Computed values

compound, space group, case, method, remark, configurational energy relative to the ordered Cm structure containing 67% unlike pairs [meV atom⁻¹]
Cu2HgSiSeTe3, Cm, Cm order with 50% unlike pairs, WC, doubtful: it includes the strain energy of another functional's geometry, 68.08
LiCd2GaSe3S, "P1, no. 1", -, AM05, doubtful: it includes the strain energy of another functional's geometry, 22.14
CuHg2GaSe3S, "P1, no. 1", -, DFT-PBEsol, -, -13.09
CuAg2NbS3Te, "Cm, no. 8", "ordering with Cm symmetry, 50% of pairs unlike", WC, doubtful: it includes the strain energy of another functional's geometry, 11.65
Li2HgSiS3Se, "Cc, no. 9", -, PBEsol+D3(BJ), doubtful: it includes the strain energy of another functional's geometry, 9.743
Ag2CdSnSTe3, "Cm, no. 8", "ordering with Cm symmetry, 50% of pairs unlike", DFT (LDA), doubtful: it includes the strain energy of another functional's geometry, 2.305
Cu2CdGeSeS3, Cm, Cm order with 50% unlike pairs, MACE-MPA-0 (machine-learned potential), -, 18.18
Mg2AgGaTe3Se, "P1, no. 1", -, DFT-PBEsol, -, 5.691
Mn6Fe3Co2Ni, Cc, -, hybrid DFT (HSE06), doubtful: it includes the strain energy of another functional's geometry, 0.095
Cu2ZnSiSSe3, Cc, -, B3LYP, doubtful: it includes the strain energy of another functional's geometry, 1.175
Cd3AlGa2Bi3Te3, "Cc, no. 9", -, DFT-PBEsol, -, -0.268
MgAg2SiTeSe3, "P1, no. 1", -, PET-OMAD-S (machine-learned potential), -, -10.97
Fe3Co6Ni2Pd4, "Cm, no. 8", "ordering with Cm symmetry, 33% of pairs unlike", hybrid DFT (HSE06), doubtful: it includes the strain energy of another functional's geometry, 30.01
CdZn2HgSe3Te, "Cm, no. 8", "ordering with Cm symmetry, 50% of pairs unlike", hybrid DFT (HSE06), -, 6.410
Ag2HgSiSeTe3, "P1, no. 1", -, DFT (LDA), doubtful: it includes the strain energy of another functional's geometry, 68.30